Calculated properties

1. MgZn2Se3 [Cc]: r2SCAN gap slope with pressure 73.2 meV/GPa, calculated gap slope with log volume -4.35 eV, calculated least direct gap slope with log volume -4.35 eV, hydrostatic bulk modulus 59.4 GPa
2. Ba2Co(AsO4)2 [P-1, no. 2]: r2SCAN+U gap slope with pressure 2.8 meV/GPa, calculated gap slope with log volume -0.15 eV, calculated least direct gap slope with log volume -0.02 eV, log moment slope with log volume -0.01, hydrostatic bulk modulus 54.9 GPa
3. SrCa2MoO6 [P21/c, no. 14]: r2SCAN gap slope with pressure 10.7 meV/GPa, calculated gap slope with log volume -1.17 eV, calculated least direct gap slope with log volume -2.13 eV, hydrostatic bulk modulus 110 GPa
4. TlGeS2 [Pnma]: r2SCAN+rVV10 gap slope with pressure -136 meV/GPa, calculated gap slope with log volume 3.09 eV, calculated least direct gap slope with log volume 2.39 eV, hydrostatic bulk modulus 22.7 GPa
5. La2Bi4O9 [P-3c1, no. 165]: r2SCAN gap slope with pressure 1.4 meV/GPa, calculated gap slope with log volume -0.09 eV, hydrostatic bulk modulus 64.6 GPa
6. Sr2Fe3O3S2 [Pbam]: r2SCAN gap slope with pressure -26.0 meV/GPa, calculated gap slope with log volume 2.29 eV, calculated least direct gap slope with log volume 2.16 eV, log moment slope with log volume 0.09, hydrostatic bulk modulus 87.9 GPa
7. YAg2BiSe4 [P2/m, no. 10]: r2SCAN gap slope with pressure -26.8 meV/GPa, calculated gap slope with log volume 1.62 eV, calculated least direct gap slope with log volume 0.13 eV, hydrostatic bulk modulus 60.2 GPa
8. SrMgZn2O4 [I-42m]: r2SCAN gap slope with pressure 6.2 meV/GPa, calculated gap slope with log volume -0.49 eV, calculated least direct gap slope with log volume -2.50 eV, hydrostatic bulk modulus 79.6 GPa